Calculated properties

1. AlB2-type NbB2: WC electronic DOS in a window of about ±0.4 eV centered on the Fermi energy 0.342 states/eV per atom
2. V-Ru compound V5Ru (Cmmm): r2SCAN+SOC electronic DOS in a window of about ±0.4 eV centered on the Fermi energy 1.012 states/eV per atom
3. EuAgAs (P63/mmc): DFT-HSE06 (remark: doubtful) electronic DOS in a window of about ±0.4 eV centered on the Fermi energy 0.039 states/eV per atom
4. Pd-Au compound PdAu4 (Immm): DFT-PBEsol electronic DOS in a window of about ±0.4 eV centered on the Fermi energy 0.359 states/eV per atom
5. tantalum molybdenum carbide TaMoC2 (P-6m2), 1 + 1 superlattice: DFT-HSE06 electronic DOS in a window of about ±0.4 eV centered on the Fermi energy 0.400 states/eV per atom
6. ordered Mg0.5Cd0.5Sc2O (R-3m), 1 + 1 superlattice: DFT-r2SCAN electronic DOS in a window of about ±0.4 eV centered on the Fermi energy 0.581 states/eV per atom
7. Ti-W-Mn compound TiWMn (I4mm): optB86b-vdW electronic DOS in a window of about ±0.4 eV centered on the Fermi energy 0.502 states/eV per atom
8. Ru-Cu-Al compound Ru2CuAl2 (I4mm): DFT-r2SCAN electronic DOS in a window of about ±0.4 eV centered on the Fermi energy 0.837 states/eV per atom
9. niobium molybdenum carbide Nb2Mo2C3 (R3m), 4 + 4 superlattice: DFT-r2SCAN electronic DOS in a window of about ±0.4 eV centered on the Fermi energy 0.395 states/eV per atom
10. Zr-Cd compound ZrCd6 (Fm-3m): DFT-r2SCAN electronic DOS in a window of about ±0.4 eV centered on the Fermi energy 0.755 states/eV per atom
11. magnesium yttrium germanide Mg2YGe2 (I4/mmm): HLE17 electronic DOS in a window of about ±0.4 eV centered on the Fermi energy 0.418 states/eV per atom
12. HfZrTa2Ge2 (I4mm): vdW-DF2 electronic DOS in a window of about ±0.4 eV centered on the Fermi energy 0.499 states/eV per atom
13. Mn-Co-Ga compound MnCo3Ga4 (P4/mmm): BEEF-vdW electronic DOS in a window of about ±0.4 eV centered on the Fermi energy 0.554 states/eV per atom, spin polarization P close to the Fermi level -4.94 %, max. atomic spin moment m_s 2.678 Bohr magnetons
14. Hf2Zr2C3S (Cmm2), 2 + 2 superlattice: mBEEF electronic DOS in a window of about ±0.4 eV centered on the Fermi energy 0.237 states/eV per atom
15. barium germanide BaGe2 (P-3m1): DFT-HSE06 electronic DOS in a window of about ±0.4 eV centered on the Fermi energy 0.104 states/eV per atom
16. VSeS (P3m1), 3 + 3 superlattice: r2SCAN+D3(BJ) electronic DOS in a window of about ±0.4 eV centered on the Fermi energy 0.577 states/eV per atom, spin polarization P close to the Fermi level 77.46 %, max. atomic spin moment m_s 1.208 Bohr magnetons
17. lanthanum palladium gallium silicide LaPdGa2Si (Imm2): SCAN electronic DOS in a window of about ±0.4 eV centered on the Fermi energy 0.255 states/eV per atom
18. ordered In2Te0.25Se0.25S0.5 (Pmm2), 2 + 2 superlattice: DFT-HSE06 (remark: doubtful) electronic DOS in a window of about ±0.4 eV centered on the Fermi energy 0.216 states/eV per atom
19. W-Co compound WCo (Pmma): OFR2 electronic DOS in a window of about ±0.4 eV centered on the Fermi energy 0.901 states/eV per atom
20. Mn-Fe-Co-Ga compound MnFeCo6Ga4 (Cmmm), 1 + 1 superlattice: DFT-PBEsol electronic DOS in a window of about ±0.4 eV centered on the Fermi energy 0.627 states/eV per atom, spin polarization P close to the Fermi level 20.52 %, max. atomic spin moment m_s 2.799 Bohr magnetons
21. Y-Cd-Pd-Ag compound Y4CdPdAg2 (P4/nmm), 2 + 2 superlattice: DFT-PBEsol electronic DOS in a window of about ±0.4 eV centered on the Fermi energy 0.750 states/eV per atom
22. Pd-Ag-Au compound PdAg2Au2 (Pmmm), 1 + 1 superlattice: r2SCAN+rVV10 electronic DOS in a window of about ±0.4 eV centered on the Fermi energy 0.293 states/eV per atom
23. Co-Ir-Pt-Cu compound CoIrPt2Cu2 (C2/m), 1 + 1 superlattice: DFT-r2SCAN electronic DOS in a window of about ±0.4 eV centered on the Fermi energy 0.696 states/eV per atom, spin polarization P close to the Fermi level -37.46 %, max. atomic spin moment m_s 2.143 Bohr magnetons
24. La2Rh2B2CN (P4mm), 1 + 1 superlattice: vdW-DF-cx electronic DOS in a window of about ±0.4 eV centered on the Fermi energy 0.358 states/eV per atom